Simulation summary

Compound  Space group  Method  Average distance from Ni to its 3 nearest neighbors [angstrom]  Average distance from Pt to its 3 nearest neighbors [angstrom]
Y4NiPd2PtAs4  Pm  DFT (r2SCAN)  2.367  2.458